DFT results

Compound, Symmetry, Theory, Average of the 6 shortest interatomic distances from the In site [Å]
InNbO4, C2/m, r2SCAN meta-GGA, 2.173